Task: estimate the r²SCAN+rVV10//rev-vdW-DF2 result for CH₃C(CH)O* dissociation to CH₃CCH* + O* at the (110) surface of molybdenum (remark: not checked against measurements).
Answer: reaction energy (each species adsorbed separately) -2.43 eV

Task: estimate the transition-state theory on rev-vdW-DF2//r²SCAN+rVV10 result for the reaction Mo(MeCp)(CO)2(NO) → O* + C8H7MoNO2* (Mo(MeCp)(CO)2(NO) = dicarbonyl(methylcyclopentadienyl)(nitrosyl)molybdenum) at a full inhibitor layer of acetylacetone (enol) (bound by Hacac → C5H7O2* + ½ H2; 3.4 per nm²), less one molecule per cell, on clean TiN(100) (lateral cell area 1.78 nm², under 10 Pa of gas) (remark: not checked against measurements; from a constrained structure, not a true saddle; the rate leaves out the wait in a deeper state, so may be far too fast; the top may be a constrained point on the way into the layer; with estimated vibrations).
Answer: Arrhenius activation energy of the reaction from the adsorbed state (250 °C) 0.71 eV, log10 of the rate constant of the reaction from the adsorbed state in s⁻¹ (250 °C) 4.3, log10 of the reverse rate constant in s⁻¹ (250 °C) -9.7 and log10 of the reaction probability per collision (250 °C) -10.4

Task: estimate the r²SCAN+rVV10 result for a Si atom (in ClH2Si; bonded to 2 H and Cl, and to Si of the surface) of reacted SiH2Cl2 (split into ClH2Si (on Si) and Cl (on Si)) on clean Si(100)-p(2×2) with buckled dimers (areal coverage of 0.85 per square nanometer) (remark: other products may be lower).
Answer: bond length Si-H 1.48 Å, bond length Si-Cl 2.08 Å, bond length Si-Si (to the surface) 2.33 Å and height above the adsorbate-free surface's top heavy atom 1.9 Å

Q: What does DFT (r2SCAN) give for an O atom (neighbours Ga at 1.84 Å (which has 4 O), Ga at 1.88 Å (3 O), In at 2.07 Å (5 O); 2.97 Å from the defect) at an O vacancy (charge 0; the missing O was bonded to 1 In, 1 Ga and 1 Zn; nearest metals Ga at 1.5 Å, Zn at 1.7 Å, In at 2.3 Å, Zn at 3.0 Å and Zn at 3.2 Å) in InGaZnO₄ (amorphous, low density, 5.24 g/cm³) (remark: not checked against measurements; a learned potential made the glass; the structure isn't a minimum in HSE06; with the core hole its sign may differ)?
A: The initial-state O 1s binding-energy shift (relative to its element's mean in the defect-free film) is 0.38 eV and the initial-state O 1s binding-energy shift (relative to the same atom without the defect) is -0.29 eV.

Q: What does DFT-PBEsol give for the [1-10] step on the (110) surface of intermetallic NiAl in Pm-3m (stepped (2 2 -1) surface, 5.7 Å terraces separated by unreconstructed monolayer-high steps, edge termination favored by PBEsol at the middle of the chemical potential range, least coordinated site Al with 7 neighbors, 0.5 Al atoms per period above the bulk-plus-terrace count, evaluated for the Ni atom having 11 neighbors in a 2.98 Å radius)?
A: The outward displacement from the bulk site (normal to the vicinal surface) is -0.04 Å, the mean change in its bond lengths from the bulk is -0.9 % and the centre of its occupied d states (relative to the Fermi level) is -2.21 eV.

Task: estimate the HSE06 ΔSCF on r²SCAN+rVV10 geometries result for an O atom (in Cl3H2HfO3Ti; bonded to Ti and Hf) of the adsorbed product of the step Hf-O-H* + TiCl4 → Hf-O-TiCl3* + HCl (earlier: HfCl4 binds at O-H and loses Cl as HCl, then H2O replaces the grafted group's Cl with OH, releasing HCl (three times)) on α-cristobalite SiO2(101) with 4.9 single silanols per nm² (coverage 0.61 per nm²) (remark: its lab check passed, but had no case like this; the product may have lower forms).
Answer: core-level O 1s binding energy (from the vacuum level of the adsorbate-free surface, calibrated to one measured line) 536.58 eV and core-level O 1s binding-energy shift (relative to the substrate's own line) -1.37 eV

Q: What does r²SCAN-D4//ωB97X-D3(BJ) give for the gas-phase DEA reaction HfCl₂Br₂ + e⁻ → HfClBr₂⁻ + Cl (remark: not checked against measurements)?
A: The thermochemical threshold energy at 0 K is 4.11 eV.

Task: estimate the r²SCAN+rVV10 result for adsorbed CHF₃ on rutile TiO₂(110) after fluorination to 5.2 terminal plus 5.2 bridging F per nm² (molecular adsorbate, areal density 0.87 nm⁻²) (remark: not checked against measurements; depends on the slab's thickness; the surface is metastable, as it has a lower form).
Answer: adsorption energy (negative if bound) -0.27 eV

Task: estimate the LAK on r²SCAN geometries result for a Ga atom (bonded to 4 O; 3.94 Å from the defect) at an O vacancy (charge 0; the missing O was bonded to 1 In and 2 Ga; nearest metals In at 1.5 Å, Ga at 1.8 Å, Ga at 2.5 Å, Ga at 3.4 Å and Ga at 3.7 Å) in amorphous indium-gallium oxide (1:5 In:Ga) (remark: such values missed their lab check; a learned potential made the glass).
Answer: quadrupole coupling C_Q of ⁷¹Ga 14.0 MHz

Task: estimate the r²SCAN ΔSCF on r²SCAN+rVV10 geometries result for a surface F atom (bonded to 2 Al; 0.1 Å above the adsorbate-free surface's top heavy atom) beside intact adsorbed WF6 on am-Al₂O₃ with a surface F concentration of 7.2 at./nm² (areal coverage of 0.90 per square nanometer) (remark: its lab check passed, but had no case like this; one small patch, and a learned potential made the glass; the surface is metastable, as it has a lower form; a bond of the surface opens).
Answer: core-level F 1s binding energy (from the vacuum level of the adsorbate-free surface, calibrated to one measured line) 693.05 eV

Task: estimate the RPBE//rev-vdW-DF2 result for the ring species cyclo[C(CH₃)CH₂CH₂CH₂CH] adsorbed on Si-terminated PtSi(011), axes ordered b < a < c (remark: the same calculation in rev-vdW-DF2 missed its lab check).
Answer: adsorption energy (negative if bound) -0.64 eV and formation energy (against CH4(g) and H2(g)) 5.34 eV

Q: What does HSE06-D3//r²SCAN+rVV10 give for AlMe3 adsorbed on β-Si3N4(10-10) with 4.5 NH2 and 4.5 NH per nm² (molecular adsorbate, areal density 0.76 nm⁻²) (remark: not checked against measurements)?
A: The adsorption energy (against half a free Al2Me6 molecule) is -1.17 eV.

Task: estimate the DD-r²SCAN result for W on Ga's site in wurtzite GaN in P63mc (net spin 1 μB at charge +2 and 2 μB at charge +1) (remark: such values missed their lab check).
Answer: emission width at 0 K (electron capture at charge +2) 0.46 eV and emission width at 0 K (hole capture at charge +1) 0.47 eV

Task: estimate the HSE06 on r²SCAN geometries result for a Zn atom (bonded to 4 O; 3.39 Å from the defect) at an O vacancy holding one H (charge +1; as H on metal; the missing O was bonded to 1 In, 1 Ga and 2 Zn; nearest metals Ga at 1.9 Å, Zn at 2.0 Å, In at 2.5 Å, Zn at 2.6 Å and Zn at 3.3 Å) in amorphous indium gallium zinc oxide with an atomic ratio of In:Ga:Zn = 1:1:4 (remark: such values missed their lab check; a learned potential made the glass).
Answer: quadrupole coupling C_Q of ⁶⁷Zn 25.4 MHz

Task: estimate the LC-ωPBE-D3(BJ)/SMD//B3LYP-D4 result for aqueous Si–N bond cleavage in Si(NHSiH₃)₃-NH₂ (Si3N4 cluster model) by H2O with the assistance of HF (extra explicit waters: 3, etchant: 1 M, mechanism: associative, path: alternative to the lowest found) (remark: this method missed its lab check; ωB97M-V's Si-N barriers are far below those from measured etch rates).
Answer: Gibbs energy barrier at 25 °C (largest rise from the reactants or any minimum reached first) 81.6 kJ/mol

Q: What does transition-state theory on r²SCAN+rVV10 give for tetrakis(dimethylamido)hafnium adsorbed on bare a-HfO₂ (lateral cell area 1.19 nm², under 10 Pa of gas) (remark: one patch of a glass that a learned potential made; the adsorbed molecule has a nearly broken bond)?
A: The log10 of the equilibrium fractional coverage by the intact molecule, ignoring reactions (250 °C) is 0.0.